DFT results

NaTeOF5 in P-1 was studied in derived from HSE06, and from the study of self-trapping (r²SCAN+rVV10, with the carrier's self-interaction removed), with any spin-orbit correction, where its computed Eg (incl. any SOC shift) − STH level depth equals 1.45 eV.
Within derived from HSE06, and from the study of self-trapping (r²SCAN+rVV10, with the carrier's self-interaction removed), with any spin-orbit correction, F7 In2 Tl1 in C2/m is found to have a computed Eg (incl. any SOC shift) − STH level depth of 2.29 eV.
Ga3 Ge3 H1 Na4 O13 in Cc was studied in derived from HSE06, and from the study of self-trapping (r²SCAN, with the carrier's self-interaction removed), with any spin-orbit correction, where its computed Eg (incl. any SOC shift) − STH level depth equals 1.83 eV.
Al3 Ga1 H24 Mg4 Na4 in P-31c was studied in derived from HSE06, and from the study of self-trapping (r²SCAN, with the carrier's self-interaction removed), with any spin-orbit correction, where its computed Eg (incl. any SOC shift) − STH level depth equals 0.50 eV.
CsGa4O(OH)3F8 in P1 was studied in derived from HSE06, and from the study of self-trapping (r²SCAN, with the carrier's self-interaction removed), with any spin-orbit correction, where its computed Eg (incl. any SOC shift) − STH level depth equals 1.77 eV.
Within derived from HSE06, and from the study of self-trapping (r²SCAN, with the carrier's self-interaction removed), with any spin-orbit correction, Cl3 Mg2 S2 in C2 is found to have a computed Eg (incl. any SOC shift) − STH level depth of 1.47 eV.
Al3 F11 H4 Rb6 in Pmmm was studied in derived from HSE06, and from the study of self-trapping (r²SCAN, with the carrier's self-interaction removed), with any spin-orbit correction, where its computed Eg (incl. any SOC shift) − STH level depth equals 1.84 eV.
Within derived from HSE06, and from the study of self-trapping (r²SCAN+rVV10, with the carrier's self-interaction removed), with any spin-orbit correction, Cl6 Li3 Sc1 in P6_3/mcm is found to have a computed Eg (incl. any SOC shift) − STH level depth of 2.24 eV.
As6 Li18 O25 in P1 was studied in derived from HSE06, and from the study of self-trapping (r²SCAN+rVV10, with the carrier's self-interaction removed), with any spin-orbit correction, where its computed Eg (incl. any SOC shift) − STH level depth equals 2.33 eV.
K2H(CN) in R3m was studied in derived from HSE06, and from the study of self-trapping (r²SCAN+rVV10, with the carrier's self-interaction removed), with any spin-orbit correction, where its computed Eg (incl. any SOC shift) − STH level depth equals 0.66 eV.
Ba6 Ga12 O25 in C2 was studied in derived from HSE06, and from the study of self-trapping (r²SCAN, with the carrier's self-interaction removed), with any spin-orbit correction, where its computed Eg (incl. any SOC shift) − STH level depth equals 1.83 eV.
Ba2 Na2 O6 in C2/m was studied in derived from HSE06, and from the study of self-trapping (r²SCAN, with the carrier's self-interaction removed), with any spin-orbit correction, where its computed Eg (incl. any SOC shift) − STH level depth equals 1.82 eV.
Within derived from HSE06, and from the study of self-trapping (r²SCAN+rVV10, with the carrier's self-interaction removed), with any spin-orbit correction, F6 Ge1 Ti1 in R3 is found to have a computed Eg (incl. any SOC shift) − STH level depth of 1.72 eV.
F11 H8 N3 O2 Zn8 in Pm was studied in derived from HSE06, and from the study of self-trapping (r²SCAN+rVV10, with the carrier's self-interaction removed), with any spin-orbit correction, where its computed Eg (incl. any SOC shift) − STH level depth equals 2.96 eV.
KLiCuPO4 in P21212 was studied in derived from HSE06, and from the study of self-trapping (r²SCAN, with the carrier's self-interaction removed), with any spin-orbit correction, where its computed Eg (incl. any SOC shift) − STH level depth equals 1.67 eV.